Simulation summary

We ran r²SCAN on a defect pair of F incorporated on the O sublattice and Ba incorporated on the Hf sublattice (FO–BaHf) in m-hafnium dioxide (-3 charge state, on the oxygen site with 3 hafnium neighbors between 2.04 and 2.14 Å) and found that its Hf QTAIM charge (single atom, 2.4 Å from the defect centre, lower-valued of 2 site types there) is 2.14 e, its partial charge q from Bader analysis of one Hf atom 2.4 Å away from the defect center, the higher in signed value of 2 types there is 2.50 e, its Bader partial charge q on one oxygen atom lying 2.5 Å from the defect center is -1.28 e, its Bader partial charge q on one oxygen atom lying 2.7 Å from the defect center is -1.33 e, its mean Bader charge on the 2 O atoms in the lower-valued of 2 groups at 2.9 Å from the defect centre is -1.32 e and its partial charge q from Bader analysis of one O atom 2.9 Å away from the defect center, the higher in signed value of 2 types there is -1.27 e.